wurtzite ZnO, substitutional Ag impurity at the Zn site (Ag_Zn), charge +1, spin 1, about Cs symmetry, nucleus: Zn with 4 O at 1.95 to 2.03 Å, 3.24 Å from the atom with the most spin by DD-PBE0 on HSE06 geometries → ⁶⁷Zn quadrupolar coupling constant CQ 15.0 MHz, integrated spin magnetization in the atom's Voronoi volume 0.004 electrons
monoclinic InGaZnO4 (space group P2/m), Hf-vacancy pair (Hf_In–v_In), Ga and Zn ordered in rows, charge -1, spin 1/2, on the In site with 6 O at a mean 2.19 Å and the In site with 6 O at a mean 2.19 Å, about C1 symmetry, nucleus: Zn with 5 O at 1.97 to 2.20 Å, 2.02 Å from the atom with the most spin by PBEsol on HSE06 geometries → ⁶⁷Zn quadrupolar coupling constant CQ -12.5 MHz, integrated spin magnetization in the atom's Voronoi volume 0.042 electrons